With HSE, we obtain for phosphorus vacancy near the heterointerface of pseudomorphic In0.5Ga0.5As grown on InP(001) (5.2 Å into the InP from interface 1, site bonded to 4 In) (remark: one site in one model; shallow levels aren't counted) a sole stable charge state within the In0.5Ga0.5As band gap of 1 e.